Calculated properties

formula	symmetry	system	functional	remark	average electron effective mass [mₑ]	measured
LiBiZrTiO6	Cm	-	DFT-r2SCAN	-	2.22	-
CdSnSiGeO7	P1, no. 1	+1.2% [010] uniaxial strain	DFT-r2SCAN	-	0.32	-
quartz (SiO2)	P3_221, no. 154	(0001) in-plane biaxial strain of +1%, no out-of-plane cell relaxation	DFT-r2SCAN	-	0.50	SiO2 (amorphous): electron mass = 0.5 m_e (film, tunnelling effective mass, thermally grown thin oxide, Fowler-Nordheim tunnelling)
ScSbTe3	P3m1	-	r2SCAN+D3(BJ)	doubtful	1.77	-
berlinite AlPO4	P3_221, no. 154	-	DFT-PBE	-	0.52	-
LuSbN2F2	P-4m2	-	PBE+rVV10L	-	0.24	-
InGaAl2O6	P-3m1, no. 164	-	DFT (LDA)	-	0.30	-
chalcopyrite CuAlS2	-	-	DFT-PBE	-	0.21	electron mass = 0.12 m_e (single crystal, exciton reflectivity analysis)
SrBiCuS3	Cmcm	-	DFT-PBEsol	doubtful	0.39	-
Na2SnMoO6	R-3, no. 148	-	DFT-PBEsol	-	0.78	-
KMgSb	P4/nmm, no. 129	-	DFT-PBEsol	-	0.28	-
Ga4Al3As6P	I-4m2, no. 119	-	DFT-PBEsol	-	0.09	-